Within DFT-r2SCAN, a Ga atom (bonded to 5 O; 2.96 Å from the defect) at interstitial H (charge -1; as H on metal; nearest metals Ga at 1.6 Å, Ga at 2.8 Å, Ga at 2.9 Å, Ga at 3.0 Å and Ga at 3.2 Å) in amorphous Ga2O3 (remark: such values missed their lab check; a learned potential made the glass; usually not the lowest form at this charge) is found to have a C_Q(⁷¹Ga) of -14.7 MHz and an electric field gradient asymmetry parameter of 0.75. Within DFT-r2SCAN, a Ga atom (bonded to 5 O; 3.90 Å from the defect) at an O vacancy (charge 0; the missing O was bonded to 3 In; nearest metals In at 1.7 Å, In at 2.0 Å, In at 2.2 Å, In at 3.2 Å and In at 3.3 Å) in a-In-Ga-O (cation ratio In:Ga = 2:1) (remark: such values missed their lab check; a learned potential made the glass) is found to have a C_Q(⁷¹Ga) of -8.0 MHz and an electric field gradient asymmetry parameter of 0.81.